r²SCAN-L run on CaTiSb2 (R-3m) (remark: doubtful: it includes the strain energy of another functional's geometry) finished: energy of formation = -0.76 eV per atom
r²SCAN-L run on Ca2HfTiSb4 (P2/m), 1 + 1 superlattice (remark: doubtful: it includes the strain energy of another functional's geometry) finished: energy of formation = -0.80 eV per atom
DFT (LDA) run on FeCo2Pt2Pd3 (I4mm), 1 + 1 superlattice (remark: doubtful: it includes the strain energy of another functional's geometry) finished: energy of formation = -0.01 eV per atom
DFT-r2SCAN run on Hf3Zr3CN (P3, no. 143), (1+1) SL finished: volume = 18.2 Å³ per atom
DFT-PBEsol run on AgAu (Pmma, no. 51), (3+3) SL (remark: doubtful: the k-mesh, or the interpolation on it, may be too coarse) finished: density of states within about 0.4 eV of the Fermi level = 0.280 states/eV per atom
DFT-PBEsol run on BaSrO4 (P-1, no. 2), (2+2) SL finished: energy of formation = -1.97 eV per atom
WC run on LaWN2 (P4/mmm, no. 123) finished: density of states within about 0.4 eV of the Fermi level = 0.334 states/eV per atom
DFT-PBEsol run on Zr2Mn2Zn6CuHg (R3m, no. 160), (1+1) SL finished: density of states within about 0.4 eV of the Fermi level = 0.548 states/eV per atom, spin polarisation near the Fermi level = -80.37 %, largest spin moment on one atom = 2.695 μB
vdW-DF3-opt2 run on PtPdSi (P4/nmm, no. 129) (remark: doubtful: it includes the strain energy of another functional's geometry) finished: energy of formation = -0.62 eV per atom
rVV10 run on ZrTiNb4Cd2 (P-4m2, no. 115), (1+1) SL (remark: doubtful: it includes the strain energy of another functional's geometry) finished: energy of formation = 0.15 eV per atom
HISS run on LaCuHgAu (Amm2), 1 + 1 superlattice finished: calculated band gap = 0.00 eV
DFT-r2SCAN run on WRh2 (Cmcm) finished: volume = 14.3 Å³ per atom